Simulation summary

| Crystal | Symmetry | System | Functional | Result |
|---|---|---|---|---|
| Ti2InN | No. 160 | -3% (11-20) biaxial strain | DFT-r2SCAN | density of states within about 0.2 eV of the Fermi level 0.528 states/eV per atom; mean Fermi velocity 2.997 10⁵ m/s; energy relative to the unstrained cell 27.66 meV/atom; mean in-plane stress, positive in tension -10.46 GPa |
| LiNbRhTl | No. 216 | - | DFT-r2SCAN | bulk modulus 147 GPa |